First-principles data

## CuGe₂P₂ (#141), compare: mixture
RPBE results
volume in RPBE: 20.58 Å³ per atom
formation energy in RPBE: -0.034 eV per atom

## Li₂Ti(BO₃)₂ (#148)
HSE06, of the electrons alone, at long wavelengths results
birefringence: 0.163
refractive index: 1.865

## Ca2Ga2I (P63/mmc)
r²SCAN+rVV10, from the Fermi surface results
mean plasma frequency: 2.10 eV

## GeS₂ (#122), gap: G0W0
the Bethe-Salpeter equation (on r²SCAN's bands) results
binding energy of the lowest singlet exciton by the Bethe-Salpeter equation: 0.542 eV
separation of the first bright exciton from the lowest singlet: 0.000 meV
separation of the lowest singlet from the first that isn't dark: 0.000 meV
total oscillator strength of the first bright exciton: 0.33 per nm³
best-polarised oscillator strength of the first bright exciton: 0.5 per nm³
height of the lowest singlet exciton above the lowest triplet: 243.3 meV

## half-Heusler ScRhTe
r²SCAN, averaged at 300 K results
mean hole mass: 0.31 mₑ

## zircon-type YAsO₄ (#141)
r2SCAN results
electronic permittivity by r2SCAN: 3.34

## Ni₄Bi₁₃I₆ (#10)
r²SCAN+rVV10 results
spin polarisation of the current, negative for the minority spin: 0.0 %
root-mean-square Fermi velocity: 5.51 10⁵ m/s
lowest plasma frequency of any direction: 0.33 eV
resistivity times mean free path: 48.9 10⁻¹⁶ Ω m²
resistivity times mean free path, along the best axis: 19.2 10⁻¹⁶ Ω m²
highest plasma frequency of any direction: 3.89 eV

## Ca₃Ga₂Si₄ (#189)
r2SCAN results
share of sunlight that a flat surface absorbs: 48 %
plasmonic quality −ε1/ε2 at 633 nm: 0.00
reflectance at 633 nm: 30 %
transmittance of daylight through a film 10 nm thick: 58 %
contrast of the reflectance between polarisations at 633 nm: 23 points
ratio of the second-greatest to the greatest of the three principal plasma energies: 1